[LC-ωPBE + transition-state theory with a kT/h prefactor] a C dangling bond (backed by three Si) near the interface of SiO2 on the polar faces of 4H-SiC, 0.8 Å into the 4H-SiC from interface 2, the C face, (000-1), of 4H-SiC against SiO2, total charge 0, reaction: C• + H2O → C-OH + H (remark: one path at one site in one model; not checked against measurements): log10 of the zero-point-corrected forward rate per second (at 125 °C) = -17.5, log10 of the zero-point-corrected forward rate per second (at 400 °C) = -4.9, log10 of the zero-point-corrected reverse rate per second (at 125 °C) = -1.5, log10 of the zero-point-corrected reverse rate per second (at 400 °C) = 4.6